Simulation summary

crystal; space group; case; theory; remark; result; experimental value
Ag3Au3Sn2; Pm, no. 6; -; GGA-PBEsol; -; density of states within about 0.2 eV of the Fermi level 0.297 states/eV per atom; -
vanadium diphosphide; C2/m, no. 12; -; GGA-PBE; doubtful; density of states within about 0.2 eV of the Fermi level 0.156 states/eV per atom; -
C2SiTi2V; P63mc, no. 186; -; PW91; -; theoretical band gap 0.0 eV; -
MoTe4Ti; P21/m, no. 11; (001) biaxial strain, ε = -3%; PBE+D3(BJ); -; "density of states within about 0.4 eV of the Fermi level 0.464 states/eV per atom; energy relative to the unstrained cell 16.63 meV/atom; mean in-plane stress, positive in tension -3.401 GPa"; -
As2B5P3; R3m, no. 160; -; GGA-PBEsol; -; bulk modulus 157 GPa; -
CdCrSe2; R3m; -; GGA-PBE; -; theoretical band gap 0.0 eV; -
CaMgF4; Cmcm; -; GGA-PBE; -; "density 2.829 g/cm³; mean distance to the nearest neighbour 2.063 Å; lattice constant a 3.896 Å; lattice constant b 15.43 Å; lattice constant c 5.485 Å; shortest distance from Mg to another atom 1.906 Å"; -
GeSi7; P-43m, no. 215; -; HSE06@PBE; -; theoretical band gap 0.9 eV; -
Ga2SeTe; P3m1, no. 156; under an applied pressure of 6 GPa; PBE+D3(BJ); -; volume 24 Å³/atom; -
NbTi5; Pmmm, no. 47; -; GGA-PBE; -; volume 17 Å³/atom; -
wurtzite AlAs; P63mc; -; MACE-MPA-0 (machine-learned potential); -; bulk modulus 86 GPa; AlAs (zincblende, F-43m): bulk modulus 77 GPa
fcc palladium; -; -; GGA-PBEsol; -; "density 12.17 g/cm³; mean distance to the nearest neighbour 2.739 Å; lattice constant a 3.873 Å; mean distance from the Pd site to its 12 nearest neighbours 2.739 Å"; density 12.02 g/cm³ (wrought metal), a = 3.89 Å (fcc)